According to r2SCAN+rVV10, a shorted capacitor of wurtzite Al0.67Sc0.33N (0001) between N-ended ZrN(111) electrodes (8 cation planes thick, ordered alloy with zigzag chains of the rarer cation, rock-salt ZrN strained to fit the film, abrupt single-domain model, at the interface that the polarization points away from) (remark: not checked against measurements; an electrode reconstructed) has an interfacial separation (outermost film cations to first electrode plane) of 3.35 Å, a buckling of the first electrode layer of 0.33 Å, a Bader charge summed over the near half of the electrode, per interface area of 3.45 e/nm², an avg. Bader charge, outermost film N of -2.11 e and a maximum vertical offset Δz of the film's N from its outermost cations (positive toward the electrode) of 0.68 Å. At the PBEsol level, HfO₂ in the polar orthorhombic Pca2_1 structure doped with Sn at 3.12% of cation sites and containing uncompensated O vacancies at 3.12% of O sites (fully relaxed, single Hf₃₁SnO₆₂ SQS) (remark: not checked against measurements) shows an average clamped static dielectric constant of 23.0, an ε∞ (mean) of 5.47, a static dielectric constant along the long a axis at fixed strain of 20.6, a clamped static relative permittivity along b of 24.4 and a clamped static relative permittivity along the polar axis c of 24.0. At the rev-vdW-DF2 level, O* + NH₂* → OH* + NH* on Si-terminated CoSi₂(111) shows a N–H distance in the transition state, breaking bond of 1.46 Å, a H–O distance in the transition state, forming bond of 1.14 Å, an imaginary frequency of the transition state (magnitude, rigid slab) of 601 1/cm, a net adsorbate charge at the transition state from Bader analysis of -1.94 e and a zero-point vibrational energy correction to the forward reaction barrier of -0.14 eV. At the r2SCAN level, an In atom (bonded to 5 O; 2.64 Å from the defect) at interstitial H (charge -1; as a hydroxyl; nearest metals In at 2.6 Å, In at 2.6 Å, Ga at 2.7 Å, Ga at 2.8 Å and In at 2.8 Å) in amorphous InGaZnO₄ with a low mass density of 5.24 g cm⁻³ (remark: such values missed their lab check, which had only other elements; a learned potential made the glass; metals trap two of the electrons, and in HSE06 such forms are almost never as stable as charge +1) shows a QCC C_Q for In-115 of 247 MHz and a quadrupole asymmetry parameter η of 0.33. According to rev-vdW-DF2, the reaction SiI2OC(CH3)(CHC(CH3)(O))* → acac* + SiI2* on Si-terminated MnP-type RhSi(011) (axes b < a < c) (acac: acetylacetonate) (remark: not checked against measurements) has a reaction energy with each species adsorbed separately of 0.44 eV. According to r2SCAN, an O atom (bonded to 3 In and 1 Zn at 1.92 to 2.23 Å) in In-Zn-O in the amorphous phase (In:Zn at. ratio 5:1) (quenched sample no. 2, free of defects) (remark: such values missed their lab check; a learned potential made the glass) has an electric quadrupole coupling constant C_Q of the O-17 nucleus of -1.71 MHz and a quadrupole asymmetry parameter η of 0.39. According to PBEsol on rescaled r2SCAN geometries, a freestanding (111) thin film (t = 0.62 nm) of Cu (Fm3̄m, No. 225) (3-atomic-layer slab, ordered F adsorption on the top side at a coverage of 9 × 10¹⁴ atoms/cm², conduction along [12̄1] at 300 K) (remark: not checked against measurements) has a ballistic conductance per unit width at E − EF = -0.2 eV of 7.62 G₀/nm, a ballistic conductance per unit width at E − EF = -0.1 eV of 7.71 G₀/nm, a ballistic conductance per unit width at E − EF = +0.1 eV of 7.63 G₀/nm and a ballistic conductance per unit width at E − EF = +0.2 eV of 7.43 G₀/nm. According to rev-vdW-DF2 on r2SCAN+rVV10 geometries, a single HCl molecule on a pristine freestanding hexagonal SiO₂ bilayer (remark: r2SCAN+rVV10 missed its lab check on the few such cases measured) has an energy of the physisorbed state relative to the separated adsorbate and surface of -0.181 eV and an energy at the minimum within the aperture relative to the separated gas and sheet of 0.082 eV. At the RPBE on rescaled r2SCAN geometries level, a free-standing 1.65 nm diameter [110] nanowire of MoSi2 (I4/mmm) (72 atoms per repeat, as Mo24Si48) (remark: not checked against measurements) shows an energy per atom relative to the bulk crystal at 0 K of 0.442 eV per atom and an energy relative to bulk, normalised to the nominal surface area (T = 0 K) of 2.14 J/m². At the CCSD(T)//ωB97X-D3(BJ) level, dissociative electron capture by gaseous GeH₂(NH₃) to give GeH(NH₃) + H⁻ (remark: not checked against measurements) shows a thermochemical threshold at 0 K of 2.31 eV. According to HISS, absorbed moisture (a single H2O, molecular or as two -OH groups) in amorphous indium-gallium-zinc oxide with a metal atom ratio of 1:1:4 (averaged over void-adjacent sites) (remark: a learned potential made the glass; not checked against measurements, and a related check on crystals missed) has an energy difference ΔE (two hydroxyls minus intact molecule) of -0.79 eV. According to r2SCAN+rVV10//rev-vdW-DF2, the decomposition of surface-bound PH₂ to surface-bound PH and hydrogen adatom on Rh(111) (remark: the same calculation in rev-vdW-DF2 missed its lab check; the saddle is mainly another motion than the bond's breaking; the slab's lower magnetic state isn't used) has an activation barrier relative to the adsorbed reactant of 0.05 eV. At the scalar-relativistic r2SCAN level, a single gas-phase pair of neutral Ar and Os atoms (best candidate found for the electronic ground state) shows a HOMO level at 2.2 Å separation of -4.54 eV, a HOMO level at 2.4 Å separation of -4.48 eV, a HOMO level at 2.6 Å separation of -4.52 eV, a HOMO level at 2.8 Å separation of -4.61 eV, a HOMO level at 3 Å separation of -4.72 eV and a HOMO level at 3.25 Å separation of -4.83 eV. At the r2SCAN+rVV10//rev-vdW-DF2 level, the reaction AlH2(N(CH3)2)* → AlH2* + N(CH3)2* on Al/Rh-terminated RhAl(110) (remark: the same calculation in rev-vdW-DF2 missed its lab check) shows an activation barrier relative to the adsorbed reactant of 0.93 eV and an Ea,app (from the gas-phase reactant) of -2.76 eV. At the ωB97X-D3(BJ) level, the gas-phase reaction Zr(N(CH3)2)4 + cyclo[OSiH2OSiH2] → Zr(OSiH2OSiH2N(CH3)2)(N(CH3)2)3 (second reactant: a molecular model of a siloxane ring of two Si; surface modeled: silica) shows a r(Zr–N) of the reacting bond in the first reactant of 2.05 Å, a Zr–N Mayer bond order in the first reactant (reacting bond) of 0.90, a Hirshfeld charge q_Zr in reactant 1 of 0.67 e, a separation between the Si and O atoms of the second reactant's reacting bond of 1.68 Å, a Mayer bond order (MBO) of the reactive Si–O bond in the second reactant of 1.06 and a net atomic charge of the reacting Si in reactant 2 by Hirshfeld partitioning of 0.5 e. At the LC-ωPBE-D3(BJ)/SMD//B3LYP-D4 with no outer waters level, the complex formation equilibrium C₃H₄N₂ + [Fe(H₂O)₆]²⁺ ⇌ [Fe(C₃H₄N₂)(H₂O)₅]²⁺ + H₂O in aqueous medium (ligand, in any protonation state: pyrazole) (remark: the same calculation in ωB97M-V/SMD missed its lab check; the method's mean absolute error on like measurements is 8.8 log units) shows a log stability constant (log₁₀ K) at 25 °C of 2.5.